We ran CCSD(T)//PBE0-D3(BJ) on the gas-phase reaction Mo(EtCp)2H2 → Mo(EtCp)H2 + EtCp (remark: not checked against measurements; a ground state's spin is unsure) and found that its reaction enthalpy for bond cleavage at 298 K is 522.6 kJ/mol.

When Li on the Zn site in InGaZnO₄ (P2/m, monoclinic) (Ga and Zn ordered in rows, charge 0, spin 1/2, about C1 symmetry, nucleus: Ga with 4 O at 1.84 to 1.87 Å, 2.66 Å from the atom with the most spin) is calculated with PBEsol on HSE06 geometries, the ⁶⁹Ga quadrupolar coupling constant CQ is 10.4 MHz and the integrated spin magnetization in the atom's Voronoi volume is -0.002 electrons.

We ran ωB97M-V//ωB97X-D3(BJ) on the TiF₄⁻ + H₂O channel of dissociative attachment to TiF₄(OH₂) in the gas phase (remark: not checked against measurements) and found that its thermochemical threshold Eth(0 K) is -1.28 eV.

We ran transition-state theory on optB88-vdW//r²SCAN+rVV10 on the reaction MoO2Cl2 → MoO2Cl* + Cl* on OH-covered wurtzite CoO(0001) (5.7 bridging OH/nm²) as a model for the native oxide on Co (A = 1.40 nm², P = 10 Pa) (remark: r2SCAN+rVV10 missed its lab check on sticking probabilities; includes a rearrangement of the surface; other bonds change too; the product can fall back, so it assumes a further step that takes 1 s; this method nearly closes the oxide's gap) and found that its log10 of the net rate per site in s⁻¹ at 150 °C, ignoring competing reactions is 1.5, its log10 of the net rate per site in s⁻¹ at 250 °C, ignoring competing reactions is 1.4, its log10 of the net rate per site in s⁻¹ at 350 °C, ignoring competing reactions is 1.2 and its log10 of the net rate per site in s⁻¹ at 450 °C, ignoring competing reactions is 1.1.

We ran DFT-LDA on lanthanum-doped zinc blende Al₀.₇₅Sc₀.₂₅N, 12.5 at.% on the cation sublattice (no applied stress, one SQS realization with cell contents Al₃₀Sc₁₂La₆N₄₈) (remark: not checked against measurements) and found that its energy difference from the wurtzite phase, E − E_wurtzite is 87.0 meV per formula unit.

We ran CCSD(T)//ωB97X-D3(BJ) on dissociative electron capture by gaseous BFBr to give BF + Br⁻ (remark: not checked against measurements) and found that its thermochemical threshold Eth(0 K) is -1.34 eV.

We ran DFT (r2SCAN) on N on O's site in beta-Ga2O3 (C2/m) (threefold (two tetrahedral Ga neighbors) O site, charge -1) and found that its nitrogen–gallium distance for the 2 closest gallium neighbors is 1.81 Å, its N–Ga bond-stretching stiffness for each of the 2 Ga atoms closest to N is 18.8 eV/Å², its d(N–Ga) for the 3rd nearest Ga atom is 1.85 Å and its spring constant for stretching between nitrogen and the 3rd closest gallium atom is 14.9 eV/Å².

We ran optB88-vdW//rev-vdW-DF2 on CH₃CO* → CH₂CO* + H* on Co(0001) (remark: not checked against measurements) and found that its ΔrE for separately adsorbed species is 0.23 eV.

We ran rev-vdW-DF2 on the reaction Mo(CH3C(CH2)(CH3)N)* → Mo* + CH3C(CH2)(CH3)N* on Si-terminated Mo3Si(110) (remark: the saddle has no imaginary mode on a rigid slab; an earlier saddle may be higher) and found that its Mo-C bond length in the transition state (breaking bond) is 3.67 Å, its net QTAIM charge on the adsorbate in the transition state is -1.65 e and its ZPE correction to Ea,fwd is 0.02 eV.

When the band of the umbrella of CH3 bonded to N (2 modes per cell) at the reacting site after the step O-H* + SiMe3(NMe2) → O-SiMe2(NMe2)* + CH4 on a-SiO₂ (4.1 OH/nm²) (1.5 nm² supercell) is calculated with r²SCAN+rVV10 (remark: such values missed their lab check in r2SCAN+rVV10; one small patch, and a learned potential made the glass; noisy force constants; the product may have lower forms), the intensity-weighted ⟨ν̃_harm⟩ is 1449 cm^-1 and the harmonic frequency with H replaced by D is 1093 cm^-1.

We ran transition-state theory on rev-vdW-DF2//r²SCAN+rVV10 on the reaction APTES → C9H22NO3Si* + H* (by C-H scission; APTES = (3-aminopropyl)triethoxysilane) on bare Ru(0001) (1.01 nm² cell, gas at 10 Pa) (remark: this method missed its lab check on sticking probabilities; crowded by its periodic images; with estimated vibrations) and found that its log10 of the net rate per site in s⁻¹ at 150 °C, ignoring competing reactions is 4.2, its log10 of the net rate per site in s⁻¹ at 250 °C, ignoring competing reactions is 4.2, its log10 of the net rate per site in s⁻¹ at 350 °C, ignoring competing reactions is 4.2 and its log10 of the net rate per site in s⁻¹ at 450 °C, ignoring competing reactions is 4.1.

When the dissociative (e,2e) ionization of gas-phase Ru(N₂) to N₂⁺ and neutral Ru is calculated with CCSD(T)//ωB97X-D3(BJ) (remark: not checked against measurements; an atom's spin-orbit lowering may be too small), the thermochemical threshold Eth(0 K) is 16.00 eV.

When the 12 O atoms (those within 4 Å of the defect) at an O vacancy holding one H (charge -1; as H on metal; the missing O was bonded to 1 In, 1 Ga and 2 Zn; nearest metals Zn at 1.9 Å, Ga at 1.9 Å, Zn at 2.4 Å, In at 3.2 Å and Ga at 3.4 Å) in amorphous indium gallium zinc oxide with an atomic ratio of In:Ga:Zn = 3:1:2 is calculated with DFT (r2SCAN) (remark: not checked against measurements; a learned potential made the glass; it may ionize in a larger cell; metals trap two of the electrons, and in HSE06 such forms are almost never as stable as charge +1; without the cell's charged background, about 0.2 eV higher per unit of positive charge), the site-averaged initial-state O 1s CLBE shift relative to the same sites without the defect is 0.02 eV.

When dmbd adsorbed on Al-terminated RuAl(100) (dmbd: 2,3-dimethylbutadiene) is calculated with r²SCAN+rVV10//rev-vdW-DF2 (remark: the same calculation in rev-vdW-DF2 missed its lab check on binding energies), the harmonic ΔG_ads at 200 °C, 10 Pa is -0.58 eV, the harmonic ΔG_ads at 300 °C, 10 Pa is -0.30 eV and the harmonic ΔG_ads at 400 °C, 10 Pa is -0.02 eV.

We ran PBEsol + dilute-defect thermodynamics with r²SCAN vibrations on a native Si interstitial in LaSi₂ (I4₁/amd, tetragonal) (in an interstitial hole (non-split), lowest formation energy among the sites found) (remark: not checked against measurements) and found that its log10 of the equilibrium defect site fraction (per lattice site) at 400 °C, on-stoichiometry is -15.3, its log10 of the equilibrium defect concentration per lattice site at 400 °C with 0.2 at.% excess La is -20.5 and its log10 of the equilibrium defect concentration per lattice site at 400 °C with 0.2 at.% excess Si is -13.5.

When the Al adatom on Al/Lu-terminated C15 Al2Lu(110) (ideal cut, lowest-energy termination) is calculated with RPBE (remark: not checked against measurements; this ideal face wouldn't be stable in equilibrium), the effective formation energy (stoichiometric bulk reference, 300 °C) is -0.09 eV.

When gaseous Os(PF3)4 is calculated with ωB97M(2)//PBE0-D3(BJ), the E(triplet) − E(singlet) is 43.7 kJ/mol.

When the etch step (*N)2(*NH)Si(CF3) + H2O(g) → (*N)2Si(CF3)(OH) + *NH2 (H2O breaking the Si-N back bond (to *NH)) on β-Si₃N₄(0001) surface with 6.0 NH₂ and 6.0 NH groups per nm² (surface unit cell of 1.50 nm²) is calculated with ωB97M-V//r²SCAN+rVV10 with a CCSD(T) cluster correction (remark: r2SCAN+rVV10 missed its lab check on barriers), the activation energy from the adsorbed state is 2.40 eV, the ΔETS (relative to the separated reactants) is 1.96 eV and the activation energy of the reverse reaction, measured from an intermediate is 0.73 eV.

We ran DFT (PBEsol) on lithium- and phosphorus-codoped wurtzite AlN, with 4.17% and 4.17% of cation sites occupied, respectively (no applied stress, one SQS realization with cell contents Al₄₄Li₂P₂N₄₈) (remark: the same calculation in HSE06 missed its lab check) and found that its calculated band gap Eg (counting any defect levels) is 3.12 eV.

We ran HSE06-D3//r²SCAN+rVV10 on clean alpha-phase Al₂O₃(0001) substrate after MoOCl₄ adsorption (molecularly adsorbed at 0.73 per nm²) (remark: not checked against measurements; partly dissociated, with a bond stretched by over 18%; a bond of the surface opens) and found that its ΔE_ads (negative means binding) is -2.86 eV.

When V_O point defect at the 180° DW on (010) in o-HfO₂ (Pca2_1) (sign-flipped tetragonal distortion, zero polar-layer shift, Pbca-like at the wall, q = +2, defect at x = 0.25, y = 0.75, z = 0.25 of the nonpolar parent cell, 3-fold O site, areal density 1/(53 Å²) on the wall, wall migration with oxygen passing through the plane of cations) is calculated with r²SCAN+rVV10 (remark: not checked against measurements), the ΔE‡ for motion of the undefected domain wall, same area of wall is 0.826 eV.

When Ti₃AlN (Pm3̄m, cubic) (r2SCAN-relaxed structure) is calculated with LAK + Boltzmann transport with a constant mean free path (remark: the same calculation in r2SCAN missed its lab check; the lattice has imaginary phonons at 295 K in one or more functionals), the low-field Hall coefficient R0 at T = 295 K is 2.88 ×10⁻¹⁰ m³/C.

When a Ga atom (neighbours O at 1.85, 1.86 and 1.88 Å; H at 1.70 Å; nearest metal Ga at 3.14 Å; 1.7 Å from the defect) at an O vacancy holding one H (charge +1; as H on metal; the missing O was bonded to 2 Ga and 1 Zn; nearest metals Ga at 1.8 Å, Ga at 2.1 Å, Ga at 3.2 Å, Zn at 3.4 Å and Zn at 3.4 Å) in amorphous indium gallium zinc oxide with an atomic ratio of In:Ga:Zn = 1:1:2 is calculated with r²SCAN ΔSCF (remark: not checked against measurements; a learned potential made the glass; includes a lasting rearrangement of the glass; without the cell's charged background, about 0.2 eV higher per unit of positive charge), the ΔBE(Ga 2p) relative to the Ga mean in the defect-free film is 0.60 eV.

We ran transition-state theory on HSE06-D3(BJ)//r²SCAN+rVV10 with a CCSD(T) cluster correction on the etch step (*Si)3SiF + MeOH(g) → (*Si)3Si(OCH3) + HF(g) (MeOH replacing F) on Si(111), with one F on each top Si atom (1.15 nm² cell) (remark: r2SCAN+rVV10 missed its lab check on barriers) and found that its log10(r/s⁻¹) for barrier crossing per vacant site from the gas at 1 Torr and 25 °C is -11.2, its log10(r/s⁻¹) for barrier crossing per vacant site from the gas at 1 Torr and 250 °C is -5.9, its log10(r/s⁻¹) for barrier crossing per vacant site from the gas at 1 Torr and 600 °C is -3.0, its log₁₀ of the surface reaction rate constant k (s⁻¹) from the adsorbed state at 25 °C is -3.5 and its log₁₀ of the surface reaction rate constant k (s⁻¹) from the adsorbed state at 250 °C is 3.3.

We ran r²SCAN + Boltzmann transport with a constant relaxation time on ScNiSn (P6̄2m, hexagonal) (r2SCAN-relaxed structure) (remark: this method missed its lab check on Hall coefficients for a constant mean free path; so anisotropic that a polycrystal's value can lie far from the mean) and found that its ordinary low-field Hall coefficient RH for B ∥ a at 295 K (negative for electrons) is 2.79 ×10⁻¹⁰ m³/C, its low-field ordinary Hall coefficient RH at 295 K for B ∥ c is 14.7 ×10⁻¹⁰ m³/C and its directional mean of the ordinary Hall coefficient for ωcτ ≪ 1 at 295 K (RH < 0 for electrons) is 6.75 ×10⁻¹⁰ m³/C.

When the gas-phase dissociation C6F5⁻ → C6F4 (SMILES Fc1c#cc(F)c(F)c1F) + F⁻ (parent molecule: pentafluorophenyl radical) is calculated with ωB97M-V//ωB97X-D3(BJ) (remark: not checked against measurements), the fragmentation energy at 0 K is 3.81 eV.

We ran LAK + Boltzmann transport with a constant mean free path on L21 Ni₂NbSn (r2SCAN-relaxed structure) (remark: the same calculation in r2SCAN missed its lab check; the lattice has imaginary phonons at 295 K in one or more functionals) and found that its apparent carrier concentration from the magnitude of the mean Hall coefficient at 295 K is 2.20 ×10²² cm⁻³ and its Hall mobility μH at 295 K per nanometer of mean free path is 2.32 cm2/V·s.

When an O vacancy near the interface of Si4O5N2 on Si(001) (2.7 Å into the amorphous Si4O5N2 from interface 2, at a site bonded to 2 Si) is calculated with HISS (remark: one site in one model; one charge is only metastable; a lower state of another sort isn't counted; the same calculation in HSE06 missed its lab check), the thermodynamic charge-state transition energy (+2/+1) from the top of the silicon valence band is -0.19 eV and the thermodynamic charge-state transition energy (+2/0) from the top of the silicon valence band is -0.23 eV.

When the anatase modification of TiO₂ ((112)-oriented film under -0.5% biaxial strain, space group C2/c, axes of the ideal anatase cell with a ≤ b, single domain, 0 K, constant strain) is calculated with DFT-LDA (remark: the same calculation in r2SCAN+rVV10 missed its lab check), the secant permittivity along the film normal between ±1 MV/cm is 48.0, the field-induced polarization perpendicular to the film at 1 MV/cm is 4.16 μC cm⁻² and the stored energy density at an out-of-plane field of 1 MV/cm is 2.08 J/cm³.

We ran HSE06+rVV10 on r²SCAN+rVV10 geometries on one Zn atom on free-standing graphene with a six-atom hole (one ring) whose 6 rim atoms each carry one F (remark: the same calculation in r2SCAN+rVV10 missed its lab check) and found that its penetration transition-state energy vs. free atom is 3.32 eV and its energy at the through-sheet saddle point with respect to an adatom on the defect-free sheet is 3.47 eV.

We ran transition-state theory on r²SCAN+rVV10 on the reaction RuO4 → RuO4* (between the inhibitors) at a full inhibitor layer of butanoic acid (bound by nPrCOOH → C4H7O2* + ½ H2; 6.1 per nm²), less one molecule per cell, on Cu(111) (clean surface) (A = 1.48 nm², P = 10 Pa) (remark: not checked against measurements; from a constrained structure, not a true saddle; the adsorbed precursor is ionized, so this holds only at about one per cell; the inhibitors move aside, over an unknown barrier; the top may be a constrained point on the way into the layer; with estimated vibrations) and found that its Arrhenius Ea of the reaction from the adsorbed state at 250 °C is 0.21 eV, its log10 A (s⁻¹), reaction from the adsorbed state, 250 °C is 12.1 and its log k (base 10, k in s⁻¹) for the surface reaction from the adsorbed state at 250 °C is 10.0.

We ran ωB97X-D3(BJ) on gaseous Zr(OtBu)2⁺ (doublet, cation of: bis(tert-butoxo)zirconium) and found that its center–ligand internuclear distance R(Zr–O) is 1.841 Å and its oxygen–zirconium–oxygen angle is 111 degrees.